Calculated properties

near-interface Ge dangling bond backed by three Ge, GeO<sub>2</sub> on Ge(001), 1.5 Å into the Ge from interface 2, total charge 0, reaction: Ge• + H2 → Ge-H + H by r2SCAN meta-GGA (remark: one path at one site in one model; the released atom ends up bonded, not free; the reactants have a lower arrangement; not checked against measurements) => energy change from the isolated neutral dangling bond and gaseous H<sub>2</sub> to the initial state 0.24 eV
amorphous SiO<sub>2</sub> with 4.1 OH per 100 Å² of surface, reaction O-H* + HfCl4 → O-HfCl3* + HCl at a full inhibitor layer of 2,2,6,6-tetramethyl-3,5-heptanedione (enol) (bound by Hthd + OH* → C11H19O2* + H2O; 1.4 per nm²), 1.45 nm² surface unit cell by r²SCAN+rVV10 (remark: an unconfirmed saddle; one patch of a glass that a learned potential made; the reference layer relaxed to a lower form; the slab has a lower form) => Bader net atomic charge of the reacting Hf at the saddle point 2.60 e, Bader net atomic charge of the reacting Cl at the saddle point -0.72 e